Calculated properties

C₈H₁₈N₂Te₄ [C2/m, monoclinic], -1.5% biaxial strain in the (100) plane | HSE06+D3(BJ) | calculated smallest direct gap 1.865 eV | hole mass (harmonic mean over directions) 0.967 m_e